Calculated properties

Br6CdSbTl (P312, #149); DFT-HSE06; calculated lowest direct bandgap 3.429 eV